Calculated properties

Task: estimate the r2SCAN with HSE06 band edges result for the point defect F(O) in monoclinic HfO₂ (P2₁/c) (Wyckoff position 4e, coordinated by 3 Hf and 1 O at 2.19 Å on average, Δμi = 0 for all elements (elemental references)) (remark: not checked against measurements).
Answer: midgap formation energy -0.81 eV and equilibrium charge state for a mid-gap Fermi level 1 e